Calculated properties

When the reaction C2H5S* → C2H5* + S* at a full inhibitor layer of ethanethiol (bound by EtSH → C2H5S* + ½ H2; 6.1 per nm²) on bare Cu(111) (1.48 nm² cell) is calculated with rev-vdW-DF2//r²SCAN+rVV10 (remark: r2SCAN+rVV10 missed its lab check on layers' densities and losses; a higher saddle may lie on the way; a surface atom is also pulled from its site), the activation barrier is 1.14 eV. When Sn_In-v_Zn in InGaZnO4 (indium gallium zinc oxide) (No. 10) (row-ordered Ga/Zn, charge state -1, at the In site coordinated by 6 O (2.17–2.23 Å)) is calculated with r²SCAN, the O Bader charge (one atom, 3.1 Å from the defect center) is -1.31 e, the O Bader charge (one atom, 3.2 Å from the defect center) is -1.27 e, the O Bader charge (one atom, 3.3 Å from the defect center) is -1.27 e, the O Bader charge (one atom, 3.7 Å from the defect center) is -1.29 e, the Ga Bader charge (one atom, 4.0 Å from the defect center) is 1.93 e and the O Bader charge (one atom, 4.1 Å from the defect center) is -1.29 e.